Calculated properties

Calculations on the etch step (*O)2SiF2 + HF(g) + H2O(g) → (*O)SiF3 + *OH + H2O(g) (HF breaking the Si-O back bond, with H2O as the proton's relay; once the site has reacted with 1 HF) on amorphous SiO2 with 1.4 free OH per nm² (at the Si that starts bonded to F at 1.58, F at 1.58, O at 1.59 and O at 1.61 Å, whose 1.61 Å bond breaks, 1.45 nm² cell) with r2SCAN+rVV10 (remark: one patch of a glass that a learned potential made; one site of one small amorphous model; other bonds change too; the surface is metastable, as it has a lower form) yield an E_HOMO − E_vac of the slab (after the step, any gaseous product desorbed) of -7.56 eV, a vacuum-referenced energy of the slab's lowest unoccupied state after reaction and desorption of any volatile product of -1.87 eV and an outward dipole difference per cell, μ_final − μ_initial, between the surfaces after and before the step, with any gaseous product desorbed of 0.17 e Å.